| compound | case | theory | remark | result |
|---|---|---|---|---|
| Y_i in amorphous Ta<sub>36</sub>Si<sub>14</sub>N<sub>50</sub> | initially placed in the largest voids and relaxed, averaged over sites | PBEsol on r2SCAN geometries | the same calculation in r2SCAN missed its lab check; a learned potential made the glass; the glass settled further at some sites; other atoms move most in some hops; an estimate, as the glass settled further at some sites; single hops understate the barrier to diffusion | solution energy at the easiest hop's saddle (against bulk Y) 0.23 eV |
| Sn_i in amorphous Ru<sub>72</sub>B<sub>28</sub> | initially placed in the largest voids and relaxed, averaged over sites | r²SCAN | not checked against measurements; a learned potential made the glass; other atoms move most in some hops | solution energy at the easiest hop's saddle (against bulk Sn) 3.04 eV |
| Ta_i in amorphous Pd<sub>80</sub>Si<sub>20</sub> | initially placed in the largest voids and relaxed, averaged over sites | RPBE on r2SCAN geometries | not checked against measurements; a learned potential made the glass; other atoms move most in some hops | solution energy at the easiest hop's saddle (against bulk Ta) 0.53 eV |
| an extra P atom in amorphous Cu50Zr50 | relaxed from the largest voids, mean over sites | PBEsol on r2SCAN geometries | not checked against measurements; a learned potential made the glass; some hops end in hardly any well | solution energy at the easiest hop's saddle (against bulk P) -1.40 eV |